Computed values

BeHgZn2S4(11-20) surface (space group R3m, No. 160), film thickness 7.5 Å / HSE / electron affinity 3.65 eV
vanadium aluminum nitride V$_2$AlN (space group P6$_3$/mmc), (11$\bar{2}$0) facet, thickness t = 5.7 Å / HSE / theoretical band gap 0.00 eV
scandium carbide Sc$_4$C$_3$ (space group I$\bar{4}$3d), Bi on the Sc site, 1/16 substitution / MACE-MPA-0 (machine-learned potential) / substitution energy 3.38 eV
ordered In$_{1.5}$Al$_{1.5}$BN$_4$ (space group Cmm2), Sn on the In site (site 2 of 2), 1/6 substitution / r2SCANh (remark: doubtful: a hybrid seldom loses a moment, so this one has probably kept a false state from its start) / theoretical widest gap near the Fermi level 1.128 eV / theoretical gap between filled and empty levels 0.000 eV / net spin moment of the cell 0.000 μB / largest spin moment on one atom 0.000 μB
Ce1 Cl6 Cs2(1 1 1) (space group Fm-3m, #225), film thickness 18.3 Å / MACE-MPA-0 (machine-learned potential) / surface energy 0.04 J/m2
ordered Cd$_{0.375}$Zn$_{0.625}$S$_{0.25}$Te$_{0.75}$ (space group Cm), neutral vacant S site (next to 1 Cd and 3 Zn), supercell size: 32 atoms / r²SCAN / mean outward shift of the defect site's first shell of neighbours 0.087 Å / largest shift of a host atom 0.832 Å
Al$_3$GaBAs$_5$ (space group Imm2), (010) facet, thickness t = 7.7 Å / HSE / electron affinity 4.23 eV
yttrium rhodium antimonide YRhSb (space group F$\bar{4}$3m) / GGA-PBEsol / formation energy -0.95 eV/atom
PdGa (space group P213), (001) surface, 12.2 Å film / r²SCAN / work function 4.48 eV
MoNb$_3$CN$_2$ (space group Immm) / r²SCAN / volume 11.8 Å³/atom
beryllium copper tin telluride BeCu$_2$SnTe$_4$ (space group I$\bar{4}$), S on the Te site, 1/16 substitution / HSE / substitution energy -0.30 eV
intermetallic IrIn$_2$ (space group Fm$\bar{3}$m) / v2-sregTM / theoretical band gap 0.00 eV
intermetallic Pd$_5$Ag$_2$ (space group C2/c), (100) facet, thickness t = 12.3 Å / GGA-PBEsol / density of states within about 0.2 eV of the Fermi level 1.528 states/eV per atom
intermetallic HfTa$_2$Nb$_2$, (0001) surface slab, ~10 Å thick, indexed on the ordered crystal's axes, outermost Ta replaced by Ti / GGA-PBEsol / theoretical band gap 0.00 eV
GaAlAsSb (space group Pmc21), (010) surface, 14.4 Å film / GLLB-SC / theoretical band gap 0.72 eV
lutetium copper oxide LuCuO$_2$ (space group R$\bar{3}$m), Hf on the Lu site, 1/7 substitution / WC / theoretical widest gap near the Fermi level 2.234 eV / theoretical gap between filled and empty levels 0.000 eV
scandium rhenium oxide Sc$_6$ReO$_{12}$ (space group R$\bar{3}$), neutral vacant Sc site, supercell size: 38 atoms / GGA-PBEsol (remark: doubtful: the cell isn't fully relaxed) / net spin moment of the cell 1 μB / largest spin moment on one atom 0.249 μB
intermetallic Pd$_3$Cu$_2$ (space group P4/mmm) / SevenNet-0 (machine-learned potential) (remark: without LO-TO splitting) / highest zone-center phonon frequency 202 cm-1
intermetallic TiV$_2$ (space group P6$_3$/mmc), (10$\bar{1}$0) facet, thickness t = 8.7 Å / r²SCAN / mean distance to the nearest neighbour 2.512 Å / distance between the film's outermost nuclei 7.054 Å / shortest distance between two atoms 2.148 Å
intermetallic CuSn$_2$ (space group Pnma), (001) facet, thickness t = 5.9 Å / r2SCAN+SOC / work function 4.41 eV
chromium titanium zirconium nitride CrTi$_2$ZrN$_4$ (space group R3m), (11$\bar{2}$0) facet, thickness t = 6.1 Å / HISS / theoretical band gap 0.00 eV
PdNi4S8 (space group F-43m) / PET-OMat-S (machine-learned potential) / volume 17.0 Å³/atom
intermetallic La$_3$FeAu (space group C2/m), (010) facet, thickness t = 7.7 Å / r²SCAN / work function 2.55 eV
NiSnSb (space group Pmn21), (100) surface, 10.3 Å film / HSE / theoretical band gap 0.00 eV